Simulation summary

According to r²SCAN shifted to the HSE06 gap, Sc2Se4Sn [Cmcm] has a n_a(589 nm) of 3.81, a refractive index for 589 nm light polarised parallel to the b-axis of 3.57 and a real part of the refractive index for E ∥ c at 589 nm of 3.50. According to r²SCAN+rVV10 shifted to the HSE06 gap, FeIn2Te4 [I-42m] has an ordinary refractive index at 589 nm of 3.57 and a real part of the refractive index for E ∥ c at 589 nm of 3.72. According to r²SCAN shifted to the HSE06 gap, AgMg2O6W [P21/c] has a refractive index for 589 nm light polarised parallel to the b-axis of 0.74, a refractive index n at 10° from [100] (λ = 589 nm) of 0.72 and a refractive index at 589 nm for light polarized nearly perpendicular to the ab plane of 2.31. At the r²SCAN+U shifted to the HSE06 gap level, GaMnMoO6 [P42nm] shows an ordinary refractive index at 589 nm of 3.18 and a real part of the refractive index for E ∥ c at 589 nm of 3.43.